compound; symmetry; case; functional; result
Sc6TeO12; R-3; (11-20) surface plane, 9.2 Å thick; hybrid DFT (HSE06); "mean nearest-neighbor separation 1.958 angstrom; z_max − z_min of the slab's atomic positions 8.318 angstrom; minimum distance between any two atoms 1.870 angstrom"
HfTi2CrC4; C2/m; (010) surface plane, 7.7 Å thick; DFT (r2SCAN); "mean nearest-neighbor separation 2.027 angstrom; z_max − z_min of the slab's atomic positions 6.289 angstrom; minimum distance between any two atoms 1.819 angstrom"
TiAg2Al; P4/mmm; (110) surface plane, 8.4 Å thick; DFT (r2SCAN); "mean nearest-neighbor separation 2.729 angstrom; z_max − z_min of the slab's atomic positions 6.411 angstrom; minimum distance between any two atoms 2.673 angstrom"
MgPb2SSe2; Imm2; (100) surface plane, 8.1 Å thick; DFT (r2SCAN); "mean nearest-neighbor separation 2.633 angstrom; z_max − z_min of the slab's atomic positions 6.935 angstrom; minimum distance between any two atoms 2.411 angstrom"
AlB5N6; C2; (100) surface plane, 7.9 Å thick; hybrid DFT (HSE06); "mean nearest-neighbor separation 1.539 angstrom; z_max − z_min of the slab's atomic positions 6.870 angstrom; minimum distance between any two atoms 1.489 angstrom"
Hf2Co6B; -; thin film exposing the (111) face, around 9 Å in thickness, indices relative to the ordered structure's axes, outermost Co exchanged for Ni; DFT (PBEsol); "mean nearest-neighbor separation 2.083 angstrom; thickness between the outermost atoms 6.471 angstrom; shortest interatomic distance between a substituted site and the remainder of the film 1.938 angstrom"
Ta3V3Rh2; R32; (10-10) surface, 6.0 Å film; DFT (r2SCAN); "mean nearest-neighbor separation 2.522 angstrom; z_max − z_min of the slab's atomic positions 4.756 angstrom; minimum distance between any two atoms 2.419 angstrom"
Ta2Co3Sn; -; thin film exposing the (10-10) face, around 13 Å in thickness, indices relative to the ordered structure's axes, outermost Co exchanged for Ir; DFT (PBEsol); "mean nearest-neighbor separation 2.445 angstrom; thickness between the outermost atoms 11.96 angstrom; shortest interatomic distance between a substituted site and the remainder of the film 2.565 angstrom"
Au3Sn2Ge2; C2/m; (001) surface plane, 12.5 Å thick; DFT (PBEsol); "mean nearest-neighbor separation 2.635 angstrom; z_max − z_min of the slab's atomic positions 10.54 angstrom; minimum distance between any two atoms 2.510 angstrom"
MgScNiCu; F-43m; (110) surface plane, 8.8 Å thick; DFT (r2SCAN); "mean nearest-neighbor separation 2.592 angstrom; z_max − z_min of the slab's atomic positions 7.592 angstrom; minimum distance between any two atoms 2.563 angstrom"
Ta2Ge; Pnma; (100) surface plane, 13.6 Å thick; DFT (r2SCAN); "mean nearest-neighbor separation 2.608 angstrom; z_max − z_min of the slab's atomic positions 12.29 angstrom; minimum distance between any two atoms 2.521 angstrom"
U2Ni2Sn; P4/mbm; (100) surface plane, 10.0 Å thick; DFT (PBEsol); "mean nearest-neighbor separation 2.558 angstrom; z_max − z_min of the slab's atomic positions 8.039 angstrom; minimum distance between any two atoms 2.491 angstrom"